First-principles data

Within DFT (r2SCAN), the (021) face of monazite-type anhydrous calcium sulfate is found to have a surface energy per unit area of 0.46 J m-2.
Within DFT (r2SCAN), KScS2 [No. 166] is found to have a magnetic moment of 0.00 μB per atom.